r2SCAN gives TiWNiAl5 (P2) (+3% uniaxial strain along [010]) a volume of 14.8 Å³/atom. r2SCAN+SOC predicts that Mg3Cu4Al (I4/mmm) has a volume of 14.5 Å³/atom.